Computed values

At the DFT-PBEsol level, orthorhombic As2Ba4Ge3Li3 in #25 shows a net transport spin polarization along the majority-spin direction of 0.0 % and a plasma frequency anisotropy ω_p,mid/ω_p,min of 4.7.